Simulation summary

tetragonal Mg3Y2Zr (P4/mmm) was studied in DFT (PBEsol), where its volume per atom equals 24.6 Å³ per atom.

Within rev-vdW-DF2, trigonal GaSb2BAs4 (P3m1) (remark: without LO-TO splitting) is found to have a top zone-centre optical mode of 536 cm-1.